First-principles data

Zn₂LaAs₂ (zinc lanthanum arsenide) in No. 164; r²SCAN; ab-plane electron-phonon resistivity at 300 K 41.70 uOhm cm; c-axis resistivity due to electron-phonon scattering at 300 K 390.7 uOhm cm; λ_e-ph 0.648; electron mean free path (EMFP) at 300 K 3.384 nm
La₂Sn₃SiSb₂ in No. 69; r²SCAN; formation energy -0.48 eV per atom
Lu₄N₂O₃ in No. 12; r²SCAN; ⟨ε_∞⟩ 5.048; long-wavelength index of refraction (isotropic average) 2.247
Lu2PdAl6 in P-3m1; OFR2; formation energy -0.52 eV per atom
Sc-Co-Ni-Zn compound Sc₆CoNi₃Zn₂ in No. 107; r²SCAN; bulk modulus B 104 GPa
CsSr₂O₆I in No. 148; LDA; minimum optical phonon frequency ω_min at the Γ point (imaginary modes negative) 61.90 cm^-1
GaAlAsSb in No. 156, at 2 GPa; TASK; computed smallest direct gap 1.590 eV
NaMgAsO₄ in No. 82; PET-OMat-S+D3(BJ) (machine-learned potential); bulk modulus B 47 GPa
BaCdCuAs₂ (barium cadmium copper arsenide) in No. 119; WC; DOS within ~0.2 eV of E_F 0.421 states/eV per atom
LaYMo₂N₆ (lanthanum yttrium molybdenum nitride) in No. 6, +1.2% uniaxial strain along [001]; r²SCAN; static k value 24.4
ordered Cs₁.₅Rb₀.₅S in No. 115, at 1.5 GPa; r²SCAN; computed VBM–CBM gap 2.39 eV
Sc6AlN7 in Immm, -0.8% biaxial strain in the (001) plane; PET-OMAD-S (machine-learned potential); ΔE vs. the undeformed cell 2.046 meV/atom; avg. in-plane stress (+ = tension) -3.917 GPa
Zr-Ru-Ni-Mg compound ZrRuNiMg in No. 216; GGA-PBEsol; mean atomic volume 15.3 Å³/atom
Sc₂Co₄BCSi₂ in No. 38; GGA-PBEsol; computed VBM–CBM gap 0.00 eV
antiperovskite Sc3InN in Pm-3m, -3.6% uniaxial strain along [110]; GGA-PBEsol (remark: without LO-TO splitting); top zone-centre optical mode 530 cm^-1
Mo-Ru-Ni compound Mo₂RuNi in No. 123; PET-OMat-S (machine-learned potential) (remark: without LO-TO splitting); top zone-centre optical mode 221 cm^-1